First-principles data

Q: What does HSE06 give for Y_{La} in hexagonal La2O3 [P-3m1] (charge -1, spin 1/2, about Cs symmetry, nucleus: La with 7 O at 2.30 to 2.76 Å, 6.74 Å from the atom with the most spin) (remark: hardly checked against measurements for such a metal; the defect's images may have set the spin's place; the orbital term is left out, and may be large; the isotropic part lacks core polarization)?
A: The isotropic hyperfine constant a_iso of ¹³⁹La is 16.7 MHz and the anisotropic HF constant b of ¹³⁹La (defined by A∥ = a + 2b) is 0.27 MHz.